Compound	Case	Functional	Remark	Result
amorphous HfO2 surface with 6.7 F atoms per nm²	reaction [C4H9S]* + MoO2Cl2 → Cl* + [C4H9S]MoO2Cl at a full inhibitor layer of butanethiol (bound by BuSH + F* → C4H9S* + HF; 4.2 per nm²), 10 Pa gas pressure, 1.19 nm² cell	transition-state theory on r2SCAN+rVV10	not checked against measurements; an unconfirmed saddle; one patch of a glass that a learned potential made; the slab has a lower form; with estimated vibrations	Arrhenius activation energy of the reaction from the adsorbed state (400 °C) 0.36 eV; log10 of the prefactor of the reaction from the adsorbed state in s⁻¹ (400 °C) 13.2; log10 of the rate constant of the reaction from the adsorbed state in s⁻¹ (400 °C) 10.6; log10 of the reverse rate constant in s⁻¹ (400 °C) 11.5; log10 of the reaction probability per collision (400 °C) -1.0
Si0.5Ge0.5(100), with OH on each dimer's Si and H on its Ge, on alternate sides of the row	reaction Ge-H* + Ru(tmm)(CO)3 → Ge-Ru(CO)3(tmm·H)* (Ru(tmm)(CO)3 = tricarbonyl(trimethylenemethane)ruthenium), 1.22 nm² cell, gas at 10 Pa	transition-state theory on r2SCAN+rVV10	this method missed its lab check on sticking probabilities; one random arrangement of the alloy	Arrhenius activation energy of the reaction from the adsorbed state (250 °C) 1.67 eV; log10 of the prefactor of the reaction from the adsorbed state in s⁻¹ (250 °C) 12.8; log10 of the rate constant of the reaction from the adsorbed state in s⁻¹ (250 °C) -3.3; log10 of the reverse rate constant in s⁻¹ (250 °C) -5.5; log10 of the reaction probability per collision (250 °C) -15.9
clean W(110)	reaction HfCl4 → HfCl3* + Cl* at a full inhibitor layer of (tert-butyl)(dimethylamino)dimethylsilane (bound by SiMe2(tBu)(NMe2) → SiC8H20N* + ½ H2; 2.0 per nm²), less one molecule per cell,, 10 Pa gas pressure, 1.48 nm² cell	transition-state theory on optB88-vdW//r2SCAN+rVV10	not checked against measurements; with estimated vibrations	Arrhenius activation energy of the reaction from the adsorbed state (250 °C) 0.59 eV; log10 of the rate constant of the reaction from the adsorbed state in s⁻¹ (250 °C) 7.4; log10 of the reverse rate constant in s⁻¹ (250 °C) 12.1; log10 of the forward rate per site in s⁻¹, ignoring the reverse reaction (250 °C) 4.1
clean TiN (100) facet	reaction MoCl5 → MoCl4* + Cl* at a full inhibitor layer of ethanethiol (bound by EtSH → C2H5S* + ½ H2; 5.0 per nm²), less one molecule per cell,, 10 Pa gas pressure, 1.78 nm² cell	transition-state theory on optB88-vdW//r2SCAN+rVV10	not checked against measurements; from a constrained structure, not a true saddle; with estimated vibrations	Arrhenius activation energy of the reaction from the adsorbed state (400 °C) 0.75 eV; log10 of the rate constant of the reaction from the adsorbed state in s⁻¹ (400 °C) 7.6; log10 of the reverse rate constant in s⁻¹ (400 °C) 9.1; log10 of the forward rate per site in s⁻¹, ignoring the reverse reaction (400 °C) 4.1
clean Cu(111)	reaction Ru(EtCp)2 → C14H17Ru* + H* (by C-H scission; Ru(EtCp)2 = bis(ethylcyclopentadienyl)ruthenium) at a full inhibitor layer of (dimethylamino)dimethyl(octyl)silane (bound by SiMe2(nOct)(NMe2) → SiC12H28N* + ½ H2; 1.3 per nm²), less one molecule per cell,, 10 Pa gas pressure, 1.48 nm² cell	transition-state theory on optB88-vdW//r2SCAN+rVV10	not checked against measurements; with estimated vibrations	Arrhenius activation energy of the reaction from the adsorbed state (250 °C) 1.53 eV; log10 of the rate constant of the reaction from the adsorbed state in s⁻¹ (250 °C) -0.8; log10 of the reverse rate constant in s⁻¹ (250 °C) 2.9; log10 of the reaction probability per collision (250 °C) -5.0
clean Ru(0001)	reaction CoCp2 → C10H9Co* + H* (by C-H scission; CoCp2 = bis(cyclopentadienyl)cobalt) at a full inhibitor layer of bis(dimethylamino)dimethylsilane (bound by SiMe2(NMe2)2 → SiC6H17N2* + ½ H2; 1.9 per nm²), 10 Pa gas pressure, 1.57 nm² cell	transition-state theory on optB88-vdW//r2SCAN+rVV10	not checked against measurements; the inhibitors move aside, over an unknown barrier; with estimated vibrations	Arrhenius activation energy of the reaction from the adsorbed state (250 °C) 1.11 eV; log10 of the rate constant of the reaction from the adsorbed state in s⁻¹ (250 °C) 1.0; log10 of the reverse rate constant in s⁻¹ (250 °C) 5.4; log10 of the reaction probability per collision (250 °C) -8.3
a-Si3N4 surface bearing 4.3 NH2 groups and 4.3 NH groups per nm²	reaction C4H11O3Si* + H2 → Si(nBu)(OH)3 + H* at a full inhibitor layer of butyltrihydroxysilane (bound by Si(nBu)(OH)3 + NH2* → SiC4H11O3* + NH3; 3.4 per nm²), 10 Pa gas pressure, 1.16 nm² cell	transition-state theory on HSE06-D3(BJ)//r2SCAN+rVV10	r2SCAN+rVV10 missed its lab check on layers' densities and losses; its edge-sharing tetrahedra may be unusually reactive; one patch of a glass that a learned potential made; the slab has a lower form	Arrhenius activation energy of the reaction from the adsorbed state (250 °C) 2.84 eV; log10 of the rate constant of the reaction from the adsorbed state in s⁻¹ (250 °C) -16.6; log10 of the reverse rate constant in s⁻¹ (250 °C) -1.6; Arrhenius activation energy of desorption of the gaseous product (250 °C) 1.13 eV; log10 of the rate constant of desorption of the gaseous product in s⁻¹ (250 °C) 9.5; log10 of the reaction probability per collision (250 °C) -30.4
amorphous MoO3 with 4.1 × 10¹⁴ OH/cm² (model of Mo native oxide)	reaction O-H* + Ru(tmm)(CO)3 → O-Ru(CO)3(tmm·H)* (Ru(tmm)(CO)3 = tricarbonyl(trimethylenemethane)ruthenium) at a full inhibitor layer of bis(dimethylamino)dimethylsilane (bound by SiMe2(NMe2)2 + H* → SiC4H12N* + C2H7N; 2.0 per nm²), less one molecule per cell,, 10 Pa gas pressure, 1.46 nm² cell	transition-state theory on HSE06-D3(BJ)//r2SCAN+rVV10	not checked against measurements; an unconfirmed saddle; one patch of a glass that a learned potential made; with estimated vibrations	Arrhenius activation energy of the reaction from the adsorbed state (250 °C) 1.31 eV; log10 of the rate constant of the reaction from the adsorbed state in s⁻¹ (250 °C) -0.4; log10 of the reverse rate constant in s⁻¹ (250 °C) -2.7; log10 of the reaction probability per collision (250 °C) -9.6
methylated amorphous SiO2 with 2.8 × 10¹⁴ Si-CH3/cm² and 1.4 × 10¹⁴ OH/cm² (SiOCH model)	reaction CCTBA → Co2(CO)5(C6H10)* + CO (CCTBA = dicobalt hexacarbonyl tert-butylacetylene) at a full inhibitor layer of (dimethylamino)trimethylsilane (bound by SiMe3(NMe2) + H* → SiC3H9* + C2H7N; 0.7 per nm²), 10 Pa gas pressure, 1.45 nm² cell	transition-state theory on optB88-vdW//r2SCAN+rVV10	not checked against measurements; one patch of a glass that a learned potential made; the slab may have a lower form; with estimated vibrations	Arrhenius activation energy of the reaction from the adsorbed state (250 °C) 2.26 eV; log10 of the rate constant of the reaction from the adsorbed state in s⁻¹ (250 °C) -10.3; log10 of the reaction probability per collision (250 °C) -20.3
amorphous Al2O3 surface bearing 7.2 OH groups per nm²	reaction O-H* + MoO2Cl2 → O-MoO2Cl* + HCl at a full inhibitor layer of (dimethylamino)dimethyl(octyl)silane (bound by SiMe2(nOct)(NMe2) + H* → SiC10H23* + C2H7N; 2.7 per nm²), 10 Pa gas pressure, 1.11 nm² cell	transition-state theory on r2SCAN+rVV10	not checked against measurements; an unconfirmed saddle; one patch of a glass that a learned potential made; the slab has a lower form; with estimated vibrations	Arrhenius activation energy of the reaction from the adsorbed state (400 °C) 1.18 eV; log10 of the prefactor of the reaction from the adsorbed state in s⁻¹ (400 °C) 10.7; log10 of the rate constant of the reaction from the adsorbed state in s⁻¹ (400 °C) 1.9; log10 of the reaction probability per collision (400 °C) -10.9
amorphous WO3 with 4.1 OH per nm² (a model of tungsten's native oxide), carrying the product of O-H* + Mo(cht)(CO)3 → O-Mo(CO)3(cht·H)*	reaction Mo(CO)3(cht·H)* + H2 → MoH(CO)3* + cht·H2, 10 Pa gas pressure, 1.46 nm² cell	transition-state theory on r2SCAN+rVV10	not checked against measurements; a higher saddle may lie on the way; one patch of a glass that a learned potential made; the precursor's own reaction is doubtful	Arrhenius activation energy of the reaction from the adsorbed state (250 °C) 1.17 eV; log10 of the prefactor of the reaction from the adsorbed state in s⁻¹ (250 °C) 9.9; log10 of the rate constant of the reaction from the adsorbed state in s⁻¹ (250 °C) -1.3; log10 of the reaction probability per collision (250 °C) -13.7
clean Mo(110)	reaction [C2H5O]* + Ru(tmm)(CO)3 → [C2H5O]Ru(tmm)(CO)2* + CO (Ru(tmm)(CO)3 = tricarbonyl(trimethylenemethane)ruthenium) at a full inhibitor layer of ethanol (bound by EtOH → C2H5O* + ½ H2; 5.9 per nm²), less one molecule per cell,, 10 Pa gas pressure, 1.54 nm² cell	transition-state theory on rev-vdW-DF2//r2SCAN+rVV10	not checked against measurements; a lower path may exist; from a constrained structure, not a true saddle; the reference layer relaxed to a lower form; the top may be a constrained point on the way into the layer; with estimated vibrations	Arrhenius activation energy of the reaction from the adsorbed state (250 °C) 0.88 eV; log10 of the rate constant of the reaction from the adsorbed state in s⁻¹ (250 °C) 5.0; log10 of the reaction probability per collision (250 °C) -11.7
bare Pt(111)	reaction C2H3O2* + H2O → AcOH + OH* at a full inhibitor layer of acetic acid (bound by AcOH → C2H3O2* + ½ H2; 7.2 per nm²), 1.67 nm² cell, gas at 10 Pa	transition-state theory on rev-vdW-DF2//r2SCAN+rVV10	r2SCAN+rVV10 missed its lab check on layers' densities and losses; a higher saddle may lie on the way; includes a rearrangement of the surface	Arrhenius activation energy of the reaction from the adsorbed state (250 °C) 0.67 eV; log10 of the rate constant of the reaction from the adsorbed state in s⁻¹ (250 °C) 5.6
clean CoSi2(111) whose top three atomic planes are Si, Co and Si, in that order	reaction aniline → NHPh* + H* (by N-H scission), 10 Pa gas pressure, 1.10 nm² cell	transition-state theory on rev-vdW-DF2//r2SCAN+rVV10	this method missed its lab check on sticking probabilities; with estimated vibrations	Arrhenius activation energy of the reaction from the adsorbed state (250 °C) 0.72 eV; log10 of the rate constant of the reaction from the adsorbed state in s⁻¹ (250 °C) 6.3; log10 of the reverse rate constant in s⁻¹ (250 °C) 2.1; log10 of the reaction probability per collision (250 °C) -2.8
hydroxylated monoclinic ZrO2(-111), with 4.5 bridging OH per nm²	reaction O-H* + Zr(NMe2)4 → O-Zr(NMe2)3* + HNMe2 (Zr(NMe2)4 = tetrakis(dimethylamido)zirconium) at a full inhibitor layer of aniline (bound by aniline + OH* → C6H6N* + H2O; 2.3 per nm²), less one molecule per cell,, 1.33 nm² cell, gas at 10 Pa	transition-state theory on HSE06-D3(BJ)//r2SCAN+rVV10	not checked against measurements; other bonds change too; with estimated vibrations	Arrhenius activation energy of the reaction from the adsorbed state (250 °C) 0.02 eV; log10 of the rate constant of the reaction from the adsorbed state in s⁻¹ (250 °C) 12.9; log10 of the reverse rate constant in s⁻¹ (250 °C) 12.3; log10 of the reaction probability per collision (250 °C) 0.0
amorphous Ta2O5 with 4.7 OH per nm², carrying the product of Mo(cht)(CO)3 → Mo(cht)(CO)2* + CO	reaction Mo(cht)(CO)2* + H2 → Mo(cht)(CO)2(H2) (which leaves the surface), 1.27 nm² cell, gas at 10 Pa	transition-state theory on rev-vdW-DF2//r2SCAN+rVV10	not checked against measurements; one patch of a glass that a learned potential made; the slab has a lower form	Arrhenius activation energy of the reaction from the adsorbed state (250 °C) 0.77 eV; log10 of the rate constant of the reaction from the adsorbed state in s⁻¹ (250 °C) 5.4; log10 of the reverse rate constant in s⁻¹ (250 °C) 9.7; Arrhenius activation energy of desorption of the gaseous product (250 °C) 0.88 eV; log10 of the rate constant of desorption of the gaseous product in s⁻¹ (250 °C) 10.2; log10 of the reaction probability per collision (250 °C) -8.8
H-capped germanium (100)-(2×1) surface, one H on each atom of the dimers	reaction Ge-H* + HfCl4 → Ge-Cl* + HfHCl3, 10 Pa gas pressure, 1.28 nm² cell	transition-state theory on HSE06-D3(BJ)//r2SCAN+rVV10	r2SCAN+rVV10 missed its lab check on sticking probabilities	Arrhenius activation energy of the reaction from the adsorbed state (250 °C) 1.23 eV; log10 of the rate constant of the reaction from the adsorbed state in s⁻¹ (250 °C) 0.4; log10 of the reverse rate constant in s⁻¹ (250 °C) 10.8; log10 of the reaction probability per collision (250 °C) -10.8
distorted cubic TaN(100), bare	reaction Ta(NMe2)5 → Ta(NMe2)4* + NMe2* (Ta(NMe2)5 = pentakis(dimethylamido)tantalum) at a full inhibitor layer of acetic acid (bound by AcOH → C2H3O2* + ½ H2; 5.2 per nm²), less one molecule per cell,, 10 Pa gas pressure, 1.54 nm² cell	transition-state theory on optB88-vdW//r2SCAN+rVV10	not checked against measurements; from a constrained structure, not a true saddle; its electronic state is in doubt; the ideal slab's distortion is peculiar to this cell; with estimated vibrations	Arrhenius activation energy of the reaction from the adsorbed state (250 °C) 1.83 eV; log10 of the rate constant of the reaction from the adsorbed state in s⁻¹ (250 °C) -7.4; log10 of the forward rate per site in s⁻¹, ignoring the reverse reaction (250 °C) -11.0
(NH2 + H)/Si(100)-(2×1) (1 NH2 and 1 H per dimer, all NH2 on the same side of the row)	reaction N-H* + Ru(tmm)(CO)3 → N-Ru(CO)3(tmm·H)* (Ru(tmm)(CO)3 = tricarbonyl(trimethylenemethane)ruthenium), 10 Pa gas pressure, 1.18 nm² cell	transition-state theory on ωB97M-V//r2SCAN+rVV10	r2SCAN+rVV10 missed its lab check on sticking probabilities; the saddle may be that of another motion; with estimated vibrations	Arrhenius activation energy of the reaction from the adsorbed state (250 °C) 1.26 eV; log10 of the rate constant of the reaction from the adsorbed state in s⁻¹ (250 °C) -0.4; log10 of the reverse rate constant in s⁻¹ (250 °C) 4.7; log10 of the forward rate per site in s⁻¹, ignoring the reverse reaction (250 °C) -9.1